{"formula": "Ba6SbB3S12", "sg": "P21/c", "xc": "r2SCAN, corrected for spin-orbit coupling", "computed smallest valence-to-conduction band separation at the same k-point [eV]": 2.86}
{"formula": "Bi2ZnB2O7", "sg": "Pba2", "xc": "PBE0", "computed smallest valence-to-conduction band separation at the same k-point [eV]": 4.69}